With r²SCAN+rVV10, we obtain for In15GaN16 [I-43m] a ρ of 6.88 g/cm3, an energy above the convex hull of competing phases of 21 meV atom⁻¹ and a cohesive energy of 3.88 eV/atom.

With r²SCAN+U, we obtain for NbW2O8 [No. 19] an O₂ evolution overvoltage of 2.27 V, a ΔG_O* − ΔG_OH* of 0.22 eV, a ΔG(*OH) of -0.59 eV and an abs(ΔG_O* − ΔG_OH* − 1.6 eV) of 1.38 eV.

With r2SCAN meta-GGA, we obtain for the (0001) surface of Ir11Pt2HgSn12Bi2 [No. 166] a surface formation energy of 0.30 J m-2.

With r2SCAN meta-GGA, we obtain for BaHfN2 [No. 33] an ε∞ (r2SCAN) of 5.62.